DFT results

rutile tin dioxide in P4_2/mnm, vacancy–tantalum defect pair (VSn–TaSn), charge -2, spin 1/2, about C1 symmetry, nucleus: Sn with 6 O at 2.02 to 2.08 Å, 2.07 Å from the atom with the most spin; HSE06 (remark: the isotropic part lacks core polarization); isotropic ¹¹⁹Sn hyperfine coupling constant A_iso 241 MHz; ¹¹⁹Sn dipolar hyperfine coupling T (A∥ = a_iso + 2T) 5.45 MHz